According to PBEsol, the band of the symmetric N-C stretch of CH3 bonded to N (the lower in wavenumber of 2 such; one mode per cell) at the reacting site after the step Hf-O-H* + SiH(NMe2)3 → Hf-O-SiH(NMe2)2* + HNMe2 (earlier: HfCl4 binds at O-H and loses Cl as HCl, then H2O replaces the grafted group's Cl with OH, releasing HCl (three times)) on α-cristobalite SiO2(101) with 4.9 single silanols per nm² (1.6 nm² cell) (remark: not checked against measurements; the product may have lower forms) has an infrared band strength per cell for out-of-plane polarisation of 3.7 km/mol.
According to optB88-vdW//rev-vdW-DF2, Ir(CH2CH)(C2H4) adsorbed on Ir(100) (remark: the same calculation in rev-vdW-DF2 missed its lab check) has a formation energy relative to Ir(s), CH4(g) and H2(g) of 2.38 eV.
According to r²SCAN, tetragonal (P42/nmc) HfO2 co-doped with 6.25 at.% Al and 6.25 at.% Nb (cation basis) (coherent with the (001) plane of the polar phase at +2% biaxial strain, in its own most stable orientation, one SQS supercell (Hf28Al2Nb2O64)) (remark: the same calculation in r2SCAN+rVV10 missed its lab check; the tetragonal cell is distorted, and is tetragonal only on average) has a relative energy ΔE (vs. monoclinic film) of 89.5 meV per formula unit.
According to HSE06, C on Si's site near the interface of SiO2 on the polar faces of 4H-SiC (model 3) (4.1 Å into the amorphous SiO2 from interface 1, the Si face, (0001), of 4H-SiC against SiO2, at a site bonded to 4 O) (remark: one site in one model) has a net spin moment of the cell at charge 0 of 0.00 μB, a minimum bond length at the C atom (C–O bond), charge state 0 of 1.201 Å and a q_IAO(C), charge state 0 of 0.74 e.
According to DD-r²SCAN, an Y substitutional on Al paired with an Y substitutional on Al in corundum (alumina) (ground-state configuration in each charge state) (remark: not checked against measurements) has a relaxation volume in charge state 0 of 25.3 Å3, a slope of the defect formation energy versus biaxial strain in the (001) plane (tensile positive) for charge state 0 of -928 meV/%, a rate of change of the formation energy with uniaxial-stress tensile strain along [100], q = 0, lowest value over orientations of -343 meV/% and a dE_f/dε for uniaxial stress ∥ [100] (ε > 0 in tension, q = 0, max. over orientations) of -320 meV/%.
According to PBEsol, Fe diffusion along the Cu(111)/β-Si3N4(0001) coincidence interface (9:1 surface unit cells, twist angle 0°, in-plane strain in Si3N4 of -0.3% and -0.3%) (remark: the same calculation in r2SCAN missed its lab check; an idealized interface) has a Fe–V pair migration energy along [-101] (Cu sites) of 1.31 eV and a Fe–V pair migration energy along [1-21] (Cu sites) of 1.31 eV.
According to r²SCAN+rVV10, SiHCl3 adsorbed on GaN(0001), with NH2 on three in four of the top Ga atoms and NH3 on the rest (coverage 0.95 per nm², intact) (remark: the slab has an unscreened polarization field) has a net QTAIM charge of the adsorbate of 0.00 e and an E_vac(after adsorption) − E_vac(before adsorption) of -0.31 eV.
According to DD-PBE0 on HSE06 geometries, a substitutional P impurity paired with a lattice vacancy in diamond-cubic germanium [No. 227] (at the measured lattice, charge -2, spin 1/2, about Cs symmetry, nucleus: Ge with 4 Ge at 2.46 to 2.51 Å, 4.43 Å from the atom with the most spin, mean of 2 alike) (remark: probably depends on the cell's size; sensitive to the k-mesh) has a ∫(ρ↑ − ρ↓) dV over the atom's Voronoi cell of 0.014 electrons.
According to r²SCAN+rVV10//rev-vdW-DF2, the reaction AlHI* → AlI* + H* on Al-terminated γ-TiAl(110) (remark: the same calculation in rev-vdW-DF2 missed its lab check; no saddle, as the path falls straight to the products; the slab's lower magnetic state isn't used) has an Ea along the proposed path (from the adsorbed reactant) of 0.16 eV.
According to r²SCAN ΔSCF on r²SCAN+rVV10 geometries, an F atom (in C5HF6O2; bonded to C, and to Hf of the surface) of reacted hexafluoroacetylacetone (enol) (split into C5HF6O2 (on Hf) and H (on O)) on fluorine-terminated m-HfO2(001) with a bridging F density of 7.6 nm⁻² (θ = 0.95 nm⁻²) (remark: not checked against measurements; one of several forms of this termination; the surface is metastable, as it has a lower form; other products may be lower) has a ΔEB(F 1s) vs. F bonded to C in gas-phase Hhfac, mean of 3 alike atoms of -0.50 eV, an initial-state part of the F 1s shift (relative to F bonded to C in gaseous Hhfac, a mean over 3 such atoms) of 0.99 eV and a final-state (screening) part of the F 1s shift (relative to F bonded to C in gaseous Hhfac, a mean over 3 such atoms) of -1.49 eV.
At the rev-vdW-DF2 level, an ordered monolayer of the thiol C8H18S (R-SH → RS* + ½ H2, R = octyl) on clean Al(111) (packing density 3.63 molecules/nm², 1 per supercell) shows a gauche defect count of the molecular tails of 0 per cell, an average number of bonds formed with the substrate of 2 per molecule and an average S(molecule)–Al(surface) bond distance of 2.45 Å.
According to HSE06 ΔSCF on r²SCAN+rVV10 geometries, a C atom (in C11H19O2; bonded to 4 C; one of 2 alike) of reacted 2,2,6,6-tetramethyl-3,5-heptanedione (enol) (split into C11H19O2 (on Cu) and H (on O)) on bare (111) face of Cu2O (θ = 0.81 nm⁻²) (remark: not checked against measurements; another termination may be more stable; the surface is metastable, as it has a lower form; includes a rearrangement of the slab; other products may be lower) has a core-level C 1s binding-energy shift (relative to C bonded to 4 C in gaseous Hthd, a mean over 2 such atoms) of -0.21 eV.
At the BEEF-vdW on rescaled rev-vdW-DF2 geometries level, subsurface interstitial N under the Al-terminated Al3Ti(110) surface (1.4 N atoms/nm², most stable site 2.15 to 5 Å deep) (remark: the same calculation in rev-vdW-DF2 missed its lab check on pure metals) shows a solution energy of nitrogen with respect to gaseous NH3 less 3/2 H2 (exothermic negative) of 0.13 eV and a relative energy vs. surface N of 0.53 eV.
At the PBEsol on HSE06 geometries level, a Si substitutional on Al paired with a Ti substitutional on Al in wurtzite aluminum nitride [No. 186] (charge +1, spin 1/2, about C1 symmetry, nucleus: Al with 4 N at 1.86 to 1.95 Å, 3.15 Å from the atom with the most spin) (remark: the isotropic part lacks core polarization) shows a ²⁷Al Fermi contact coupling A_iso of 8.99 MHz and an axial part b of the aluminum-27 hyperfine interaction (A∥ = A_iso + 2b) of 1.00 MHz.
At the harmonic transition-state theory on RPBE//rev-vdW-DF2 level, the reaction CH3CH2OH* + Cl* → CH3CH2O* + HCl* on Ru(0001) precovered with 5.9 Cl per nm² (1.02 nm² cell) shows a log10 of the forward rate coefficient in s⁻¹ per surface site at 200 °C, for unit coverages of the reactants of -9.5, a log10 of the forward rate coefficient in s⁻¹ per surface site at 300 °C, for unit coverages of the reactants of -5.7, a log10 of the forward rate coefficient in s⁻¹ per surface site at 400 °C, for unit coverages of the reactants of -3.1 and a log10 of the reverse rate constant in s⁻¹ at 300 °C, per site at unit coverages of 4.8.
At the r²SCAN+rVV10//rev-vdW-DF2 level, the reaction Ni(CH2CHCH2)(Cp)* → Ni(CH2CCH2)(Cp)* + H* on Ni-terminated δ-Ni2Si(100) (axes b < a < c) (remark: the same calculation in rev-vdW-DF2 missed its lab check; an adsorbate's ring lies on the surface, and has nearly left its metal; the barrier may be too low, as DFT didn't follow the whole path; DFT didn't follow the whole path) shows an activation energy from the adsorbed reactant of 1.52 eV.
According to r²SCAN-D4/SMD//B3LYP-D4 with no outer waters, the aqueous conversion of [Mn(H3SiO4)(OH)(H2O)4] (octahedral, sextet, ligand bound by 1 O, protonated at O ×3) to [Mn(H3SiO4)(OH)(H2O)2] (tetrahedral, sextet, ligand bound by 1 O, protonated at O ×3) (balanced by liquid water; ligand, in any protonation state: silicate) (remark: not checked against measurements) has a standard free energy change ΔG° at 25 °C of 14.4 kJ mol⁻¹.
At the TASK level, near-interface V_Ga, fully strained (pseudomorphic) Al0.25Ga0.75N on GaN(0001) (1.0 Å inside GaN from its Ga-polar (0001) interface with Al0.25Ga0.75N (interface 1), bonded to 4 N) (remark: one site in one model; a metastable level in HSE06; the defect moves or rebonds away from this site; the same calculation in HSE06 missed its lab check) shows an E(+3/+2) − EV, with EV of GaN of 0.48 eV.
According to RPBE, zirconium nitride (ZrN) [No. 225] (fully relaxed (001)[100] shear deformation) has a shear component of the Cauchy stress at an imposed shear strain of 1.4% of 1.62 GPa, a shear component of the Cauchy stress at an imposed shear strain of 3.5% of 4.04 GPa, a shear component of the Cauchy stress at an imposed shear strain of 7% of 8.23 GPa, a shear component of the Cauchy stress at an imposed shear strain of 10.5% of 12.6 GPa, a shear component of the Cauchy stress at an imposed shear strain of 14% of 17.1 GPa and a shear component of the Cauchy stress at an imposed shear strain of 17.5% of 21.3 GPa.
According to LC-ωPBE-D3(BJ)/SMD//B3LYP-D4, the aqueous cleavage of the Si-N bond of SiF3-NHSiH3 (a cluster model of silicon nitride) by water (4 further explicit waters, in pure water, associative path) (remark: this method missed its lab check) has a free energy of the pre-reaction complex with respect to the isolated reactants at 25 °C of 25.3 kJ mol⁻¹, a free-energy difference at 25 °C (first intermediate, an adduct, minus separated reactants) of 7.4 kJ mol⁻¹, a free energy of intermediate 2 (an adduct) with respect to the isolated reactants at 25 °C of 6.2 kJ mol⁻¹, a Gibbs free energy of TS3 (H transfer) relative to the separated reactants at 25 °C of 6.3 kJ mol⁻¹, a Gibbs free energy of the third intermediate (adduct) relative to the separated reactants at 25 °C of -11.7 kJ mol⁻¹ and a relative Gibbs energy of the post-reaction complex (25 °C, separated reactants as zero) of -43.4 kJ mol⁻¹.
According to r²SCAN molecular dynamics, the Mo PKA in molybdenum disulfide (MoS2) (2H phase, CN = 6 (S), 150-atom supercell, T = 0 K, r2SCAN+rVV10 lattice parameters, v₀ ∥ [-1 0.73 0.27 -0.02], 55° from a bond axis, miss distance 0.8 Å to the Mo atom 3.1 Å ahead) has a peak kinetic energy of the most energetic secondary recoil for a primary recoil of 29.7 eV of 8.6 eV, a peak kinetic energy of the most energetic secondary recoil for a primary recoil of 35.7 eV of 10.6 eV, a peak kinetic energy of the most energetic secondary recoil for a primary recoil of 39.1 eV of 11.6 eV and a peak kinetic energy of the most energetic secondary recoil for a primary recoil of 42.8 eV of 12.6 eV.
At the rev-vdW-DF2 level, the reaction Cu(acac)2(g) + 2 AlH3(N(CH3)3)(g) → Cu(s) + 2 AlH2(acac)(g) + 2 N(CH3)3(g) + H2(g) (acac: acetylacetonate) (remark: this method missed its lab check, putting depositions too far uphill) shows a reaction energy (electronic) of -3.36 eV, a ΔG at 200 °C with each gas at 1 bar of -4.78 eV, a ΔG at 300 °C with each gas at 1 bar of -5.05 eV and a ΔG at 400 °C with each gas at 1 bar of -5.32 eV.
According to r²SCAN+rVV10, the band of the antisymmetric Mo-O stretch of O bonded to La and Mo (2 modes per cell) at the reacting site after the step MoO2Cl2 → MoO2Cl* + Cl* on adsorbate-free hexagonal La2O3(0001) (lateral cell size 1.2 nm²) (remark: such values missed their lab check in r2SCAN+rVV10; the product may have lower forms) has a mean harmonic wavenumber weighted by IR intensity of 837 cm⁻¹.
According to PBE0-D3(BJ)/SMD//B3LYP-D4, the aqueous cleavage of the Si-O bond of Si(OH)2F-OSiH3 (a cluster model of SiO2) by water (6 further explicit waters, in pure water, associative path) (remark: this method missed its lab check; in ωB97M-V/SMD it lies below a neighboring minimum, so is no barrier from that side) has a G(TS2) − G(separated reactants) for H transfer at 25 °C of 34.1 kJ mol⁻¹, a Gibbs free energy of TS3 (H transfer) relative to the separated reactants at 25 °C of 41.8 kJ mol⁻¹ and a Gibbs free energy of the fourth transition state (Si-O bond cleavage) relative to the separated reactants at 25 °C of 48.2 kJ mol⁻¹.